First-principles data

## RuCoIrNiSi8 [P2/m]
r2SCAN meta-GGA results
remark: doubtful: the cell and its end members may not have kept one structure
mixing energy relative to RuCo$_{2}$NiSi$_{8}$ and RuIr$_{2}$NiSi$_{8}$ in the P2/m structure: -5.966 meV atom⁻¹